formula  system  theory  remark  result
AlCl3 adsorbate on non-crystalline Al2O3 with an areal density of 7.2 OH groups per nm²  0.90 intact molecules per nm²  RPBE-D3//r²SCAN+rVV10  not checked against measurements; one small patch, and a learned potential made the glass; counts from the monomer, though the vapour can be largely dimers; the surface is metastable, as it has a lower form; a bond of the surface opens  binding energy to the surface (negative if bound) -2.32 eV
reaction WH2Cl(g) + e⁻ → WH2⁻(g) + Cl(g)  -  PBE0-D3(BJ)//ωB97X-D3(BJ)  not checked against measurements  0 K thermochemical threshold energy 3.67 eV
amorphous hydrogenated carbon (a-C:H) containing 36 at.% hydrogen (C96H54 model)  one Ar atom, most stable site in a single supercell, center 2.88 Å from the nearest unperturbed host atom, shortest guest–host distance d(Ar–H) = 2.89 Å  r²SCAN on r²SCAN+rVV10 geometries  not checked against measurements; the glass is a bond-switching model  E(host + dissolved gas) − E(host) − E(free gas) -0.09 eV
CH3C/RhAl(110), Al/Rh-terminated surface  simulation cell of 1.01 nm² in the surface plane  r²SCAN+rVV10//rev-vdW-DF2  not checked against measurements  adsorbate formation energy averaged over the layer, 7.9 nm⁻², with chemical potentials set by CH4(g) and H2(g) 2.76 eV; adsorbate formation energy averaged over the layer, 8.9 nm⁻², with chemical potentials set by CH4(g) and H2(g) 2.88 eV; adsorbate formation energy averaged over the layer, 9.9 nm⁻², with chemical potentials set by CH4(g) and H2(g) 2.96 eV
clean tungsten (110) surface  reaction HfCp(NMe2)3 → C11H22HfN3* + H* (by C-H scission; HfCp(NMe2)3 = (cyclopentadienyl)tris(dimethylamido)hafnium) at a full inhibitor layer of trimethoxy(phenyl)silane (bound by SiPh(OMe)3 → SiC9H13O3* + ½ H2; 1.3 per nm²), less one molecule per cell,, surface cell area 1.48 nm², p = 10 Pa  transition-state theory on r²SCAN+rVV10  not checked against measurements; a spectator ligand has slipped on or left its metal; an unconfirmed saddle; with estimated vibrations  decadic logarithm of the reverse reaction rate constant, k in s⁻¹, at 250 °C 1.4
amorphous mixed oxide of indium, gallium and zinc in the atomic proportions 2:2:1  O atom (bonded to 3 In and 1 Zn; 3.14 Å from the defect) at interstitial H (charge -1; as a hydroxyl; nearest metals Zn at 2.4 Å, Ga at 2.5 Å, In at 2.5 Å, In at 3.0 Å and Ga at 3.2 Å)  DFT (r2SCAN)  not checked against measurements; a learned potential made the glass; it may ionize in a larger cell; metals trap two of the electrons, and in HSE06 such forms are almost never as stable as charge +1; without the cell's charged background, about 0.2 eV higher per unit of positive charge; with the core hole its sign may differ  O 1s binding energy shift without final-state effects, relative to the O average in the defect-free film -0.57 eV; O 1s binding energy shift in the initial-state approximation, relative to the same atom without the defect 0.04 eV
NiCl2(10-14) with one added NiCl2 unit  reaction Ni* + 2 Cl* + 2 Hhfac(g) → Ni(hfac)2(g) + 2 HCl(g) at the added Ni atom (originally bonded to 4 Cl), lateral cell area of 1.44 nm²  ωB97M-V//r²SCAN+rVV10  r2SCAN+rVV10 missed its lab check on which materials etch; a structure isn't fully relaxed; another spin state is close in energy  energy change of the overall reaction per etched atom 0.85 eV
gas-phase proton-transfer reaction Al(CH3)2Cl + N2H4 → Al(NH2NH)(CH3)Cl + CH4  -  PBE0-D3(BJ)//ωB97X-D3(BJ)  the same calculation in ωB97M-V missed its lab check on activation energies  enthalpic barrier at 298 K from infinitely separated reactants along the singlet reaction path 2.5 kJ mol⁻¹